Tl2AgNp2Se6 [P-1]; r2SCAN+rVV10; nearest neighbours (Ag–Se): 2.72 Å; nearest neighbours (Np–Se): 2.80 Å; nearest neighbours (Tl–Se): 3.13 Å
SmDy3S6 [P21/m]; r²SCAN; energy of formation: -2.4 eV per atom
ScNi5In7 [Imm2]; r²SCAN; theoretical band gap: 0.0 eV
tetragonal VNi2Pt [I-4m2]; r²SCAN; energy of formation: -0.4 eV per atom
tetragonal BaLaB12 [P4/mmm]; r²SCAN; reflectance (450 nm): 29 %; reflectance (550 nm): 27 %; reflectance (633 nm): 19 %; reflectance (650 nm): 17 %
tetragonal YNiIrGe2 [P4/nmm]; r²SCAN; interband ε2 (3 eV): 13; interband ε2 (5 eV): 9.7
tetragonal CaSb3O4Br3 [I4mm]; r2SCAN+rVV10; electron mass (in the ab plane): 0.25 m_e; electron mass (along c): 3.0 m_e
orthorhombic ScZr5In2 [Pbam]; r²SCAN; nearest neighbours (Sc–In): 3.12 Å; nearest neighbours (Zr–Zr): 3.14 Å
Mg6GeO8 [Fm-3m]; r²SCAN; distance to the next valence band: 0.00 eV
monoclinic Mg8RhGa2 [C2/m]; r²SCAN (remark: metallic, and in good metals electrons carry most of the heat); bulk over shear modulus: 1.74; longitudinal sound speed: 5.25 km/s; transverse sound speed: 3.00 km/s; mean sound speed: 3.33 km/s; Debye temperature: 369 K; minimum lattice thermal conductivity: 0.87 W/(m K)
β-Mn2V2O7 [C2/m]; r2SCAN+U; gap slope with pressure: -101 meV/GPa; theoretical gap slope with log volume: 9.51 eV; theoretical least direct gap slope with log volume: 9.72 eV; log moment slope with log volume: -0.12; hydrostatic bulk modulus: 93.8 GPa
monoclinic Na2BaCuV2O8 [C2/c]; r²SCAN; hole mass (along b): 30 m_e; hole mass (at 11° from [10−1]): 32 m_e; hole mass (at 22° from the normal to the bc plane): 36 m_e
Dy3GaO6 [Cmc21]; r²SCAN; distance to the next valence band: 0.10 eV
monoclinic Tl2Cu2MnTe4 [C2/m]; r2SCAN+rVV10; net moment: 0.4 μB per atom
orthorhombic AgAlSnS4 [Imma]; r²SCAN; energy above hull: 17 meV/atom; cohesive energy: 3.79 eV/atom; density: 4.39 g/cm³; formation energy with spin-orbit coupling: -0.713 eV/atom
orthorhombic LaPtSn2 [Immm]; r²SCAN; energy of formation: -0.9 eV per atom
monoclinic LiNb3O8 [C2/c]; r²SCAN; field gradient Vzz (Li): -0.034 ×10²¹ V/m²; field gradient's asymmetry (Li): 0.77; quadrupole coupling size (Li): 0.032 MHz; highest NQR line (Li): 0.018 MHz
orthorhombic Hf2TiIrAu2Al3 [Amm2]; r²SCAN; permittivity at 633 nm (ε1): 1.4; permittivity at 633 nm (ε2): 22
MgGaF5 [P212121]; r²SCAN; volume: 11 Å³ per atom
rhombohedral Hf2V3Mn [R-3m]; r²SCAN; resistivity times mean free path along worst axis: 16.7 ×10⁻¹⁶ Ω m²; spin polarisation of current: -3 %
orthorhombic Ti5Ir [Cmmm]; r²SCAN; elastic constant (C44): 36.7 GPa; elastic constant (C55): 43.6 GPa; elastic constant (C66): 70.5 GPa
monoclinic K2Li2PuS4 [C2/m]; r²SCAN; hole mass (at 2° from a): 1.4 m_e; hole mass (along b): 15 m_e; hole mass (at 2° from the normal to the ab plane): 42 m_e
monoclinic SrAg2SnSe2S2 [C2]; r2SCAN+rVV10; electron mass (at 3° from c): 0.20 m_e; electron mass (along b): 0.31 m_e; electron mass (at 3° from the normal to the bc plane): 0.45 m_e
tetragonal NdCoSb2 [P4/nmm]; HSE06 (remark: 4f levels left out); theoretical band gap: 0.0 eV